Calculations on an O atom (bonded to 2 In and 2 Ga at 1.91 to 2.23 Å) in amorphous InGaZnO₄ quenched at 3 K/ps (defect-free, quenched sample 1) with HSE06 on r2SCAN geometries (remark: such values missed their lab check; a learned potential made the glass) yield a quadrupole coupling C_Q of ¹⁷O of -2.02 MHz.
With DFT (r2SCAN), we obtain for an O atom (bonded to 1 In and 2 Ga at 1.86 to 2.05 Å) in amorphous In-Ga-Zn-O (In:Ga:Zn = 2:1:1) (defect-free, quenched sample 7) (remark: such values missed their lab check; a learned potential made the glass) a quadrupole coupling C_Q of ¹⁷O of 6.50 MHz and a field-gradient asymmetry η of 0.26.
Calculations on surface-bound N₂H₄ on (001)-oriented, Mo/N-terminated beta-phase Mo₂N with optB88-vdW//rev-vdW-DF2 (remark: the same calculation in rev-vdW-DF2 missed its lab check) yield an adsorption energy (negative if bound) of -1.79 eV and a formation energy (against NH3(g) and H2(g)) of 0.09 eV.
With r2SCAN+rVV10, we obtain for MoCl5 adsorbed on a full inhibitor layer of acetic acid (bound by AcOH → C2H3O2* + ½ H2; 7.2 per nm²), less one molecule per cell, on clean platinum (111) surface (1.67 nm² cell) (remark: not checked against measurements; the adsorbed precursor is ionized, so this holds only at about one per cell) a molecular adsorption energy (negative if bound) of -1.64 eV.
With r2SCAN+rVV10, we obtain for a gain peak (mostly the symmetric C-H stretch of CH3 bonded to N) in the infrared difference spectrum (after less before, reacting groups only, field normal to the surface, 20 cm-1 line width) of the step O-H* + Hf(NEtMe)4 → O-Hf(NEtMe)3* + HNEtMe on SiO₂ (amorphous, surface OH: 4.1 nm⁻²) (1.5 nm² cell) (remark: not checked against measurements; one small patch, and a learned potential made the glass; the product may have lower forms) an infrared intensity gained (per cell, as that of one line of the same height) of 110 km/mol.
Calculations on an isolated pair of neutral Ge and I atoms (lowest electronic state found, spin-unrestricted) with scalar-relativistic ωB97M-V (remark: unlike r2SCAN's) yield a net number of unpaired spins (0.7 Å apart) of 1.
With rev-vdW-DF2, we obtain for the reaction Al(N(CH3)2)(CH3)2* → Al(CH3)2* + N(CH3)2* on Mo(110) a Al-N distance in the transition state (breaking bond) of 2.37 Å, a magnitude of the transition state's imaginary frequency (rigid slab) of 177 cm-1, a net Bader charge on the adsorbate in the transition state of -0.35 e and a zero-point correction to the forward barrier of -0.01 eV.
With rev-vdW-DF2//r2SCAN+rVV10, we obtain for butanethiol adsorbed on Si(110) slab with one H adsorbed on each Si atom of the top layer (1.25 nm² cell) (remark: not checked against measurements) a molecular adsorption energy (negative if bound) of -0.39 eV.
With rev-vdW-DF2, we obtain for the dissociation of adsorbed CH₃CH(CH₂)OH into adsorbed CH₂CH(CH₂)OH and H on Ir(111) (remark: not checked against measurements) a reaction energy (each species adsorbed separately) of -0.32 eV.
Calculations on Cu_Se in free-standing monolayer 2H-WSe₂ with hybrid DFT (HSE06) (remark: such values missed their lab check) yield a transition level above valence band (+1/0) of 0.60 eV, a transition level below conduction band (+1/0) of 1.47 eV, a transition level relative to the vacuum level (+1/0) of -4.87 eV, a transition level above valence band (0/-1) of 1.57 eV, a transition level below conduction band (0/-1) of 0.51 eV and a transition level relative to the vacuum level (0/-1) of -3.91 eV.
Calculations on a K-on-Hf substitution (KHf) in hafnia (space group Pca2₁, orthorhombic) with r2SCAN with HSE06 band edges + a polaron self-interaction correction (remark: a charge may not be stable; the host's gap may be too narrow; the carriers probably lie mostly on the host's atoms) yield a transition level above valence band (-2/-3) of 1.78 eV and a transition level below conduction band (-2/-3) of 4.30 eV.
With rev-vdW-DF2, we obtain for single Ga atom on S-deficient freestanding monolayer 1H-TaS₂, one S atom removed from the top surface (remark: the same calculation in r2SCAN+rVV10 missed its lab check; a site away from the opening is lower) a binding energy (at its deepest site, against the free atom, positive if bound) of 2.78 eV, an energy relative to bulk Ga (at its deepest site) of -0.12 eV and an energy relative to an adatom on the pristine sheet (at its deepest site) of 0.46 eV.